Calculated properties

With HISS, we obtain for K5AgO2Te [P4/mmm] a calculated band gap of 3.1 eV.

With r²SCAN, we obtain for PbGeAs2 [I-42d] a volume of 27 Å³ per atom.

Calculations on MgCuZn₂Se₄ [I-42m] (+2% [100] uniaxial strain) with GGA-PBEsol (remark: doubtful: the average over energy may be far from the value at the Fermi level itself, and can even change the other way) yield a density of states within about 0.2 eV of the Fermi level of 0.612 states/eV per atom.

With HSE06+D3, we obtain for CrO2Cl2 [P21] (at 0.5 GPa) a longest distance from O to its first shell of neighbours of 1.551 Å and a change in volume of -6.381 %.

Calculations on MnCo2Al [Fm-3m] (+1.5% biaxial strain in the (001) plane) with PBEsol+SOC yield a density of states within about 0.2 eV of the Fermi level of 0.568 states/eV per atom, a largest spin moment on one atom of 2.618 μB and a largest orbital moment on one atom, in size of 0.016 μB.

With SevenNet-0 (machine-learned potential), we obtain for Mg₂ZnS₂Te [P3m1] a formation energy of -0.9 eV per atom.

Calculations on CsPF₄ [C2] with PET-MAD-S 1.6 (machine-learned potential) yield a volume of 21 Å³ per atom.

With GGA-PBEsol, we obtain for NbRu2Pt [P4/mmm] a formation energy of -0.4 eV per atom.